DFT results

wurtzite AlN in P63mc, B on Al's site next to Be on Al's site, charge 0, spin 1/2, about C1 symmetry, nucleus: N with 1 B at 1.60 Å and 2 Al at 1.95 to 1.96 Å, with the most spin; r2SCAN on HSE06 geometries (remark: in a test radical the isotropic part was over 25% off the all-electron value); ¹⁴N Fermi contact hyperfine constant: 50.5 MHz; ¹⁴N anisotropic hyperfine constant b (A∥ = a + 2b): 36.6 MHz